Computed values

AuAg2In(100) surface (I4/mmm, No. 139), d_slab = 6.1 Å by r2SCAN+SOC (remark: doubtful) → work function 4.40 eV